First-principles data

HSE06, on the structure from r2SCAN+rVV10, of the electrons alone, at long wavelengths run on Ba4PtSe3 [Pm-3m, no. 221] finished: refractive index n (HSE06) = 2.360, birefringence Δn calculated with HSE06 = 0.000